First-principles data

Compound & Space group & System & Method & Remark & Result \\
\hline
HfNb2B4 & Immm & - & r2SCAN & - & unit-cell parameter a 3.162 Å; lattice parameter b 3.357 Å; c 14.18 Å \\
AsC$_2$Hf$_4$In & P$\bar{6}$m2 & - & HSE06 & - & calculated energy gap 0.00 eV \\
GeScTe (100) surface & P4/nmm & slab thickness = 13.4 Å & r2SCAN+SOC & - & density of states N(E) averaged over approximately E$_F$ ± 0.2 eV 0.523 states/eV per atom \\
Al$_2$AsInP$_2$ & P6$_3$mc & Si$_{As}$ center, 1 in every 8 substituted & DD-RSH-CAM & doubtful & calculated largest energy gap near the Fermi level 0.824 eV; total spin moment per cell 0.000 Bohr magnetons; maximum atom-resolved spin moment 0.000 Bohr magnetons \\
ordered inverse spinel Mg$_2$O$_4$Ti & - & W$_{Ti}$ center, 1 in every 4 substituted & r2SCAN+SOC & - & total spin moment per cell 1.956 Bohr magnetons; maximum atom-resolved spin moment 1.212 Bohr magnetons; magnitude of the largest atomic orbital magnetic moment 0.263 Bohr magnetons \\
Mo$_2$S$_6$Sr & C2/m & - & PBEsol & - & calculated energy gap 0.40 eV \\
ordered PtGe$_{0.5}$Sn$_{0.5}$ (100) surface & Pmmn & slab thickness = 4.0 Å & PET-OMAD-S (machine-learned potential) & - & surface energy per unit area 0.87 J/m² \\
AgRbS$_3$ & C2/c & - & HISS & - & calculated energy gap 2.76 eV \\